At the DD-r2SCAN level, P at the C position next to Mg at the Si position in 4H-silicon carbide (on the quasi-cubic site of C and the quasi-cubic site of Si, net spin 2 μB at charge +1 and 1 μB at charge 0) (remark: the spin is unsure; such barriers missed their lab check, and real ones can be far lower) shows a Marcus activation energy for hole capture by the defect in charge state 0 of 0.02 eV.
According to r2SCAN meta-GGA, an O vacancy next to Na at the Zn position in wurtzite zinc(II) oxide (net spin 0 μB at charge +1 and 1 μB at charge 0) (remark: one charge is never the lowest (negative U); one charge would lose its carrier to a band; from an extrapolated curve; such barriers missed their lab check, and real ones can be far lower) has an electron capture barrier from Marcus theory (initial charge state +1) of 0.33 eV, a height of the crossing point above the initial-state minimum in the configuration coordinate diagram, hole capture at q = 0 of 0.02 eV and a Marcus activation energy for hole capture by the defect in charge state 0 of 0.05 eV.
At the DD-r2SCAN level, Cr at the Mg position in rock salt magnesia (net spin 2 μB at charge +2 and 3 μB at charge +1) (remark: the carrier changes its orbital on the way; such barriers missed their lab check, and real ones can be far lower) shows a Marcus activation energy for hole capture by the defect in charge state +1 of 0.01 eV.
At the DD-r2SCAN level, an O interstitial defect next to substitutional Pt in diamond cubic silicon (net spin 1 μB at charge +1 and 0 μB at charge 0) (remark: such barriers missed their lab check, and real ones can be far lower) shows an electron capture barrier from Marcus theory (initial charge state +1) of 1.93 eV and a Marcus activation energy for hole capture by the defect in charge state 0 of 0.00 eV.